crystal & symmetry & theory & r²SCAN energy gap without spin-orbit interaction [eV] \\
\hline
monoclinic C₄H₃ClO₄ & P2₁/c & r²SCAN & 3.86 \\
triclinic As2 K4 Pd1 S8 & P1̄ & r²SCAN & 1.82 \\
Mg2InNbO6 & R3 & r²SCAN & 3.84 \\
Na2LaScTe4 & P2/m & r²SCAN & 1.33 \\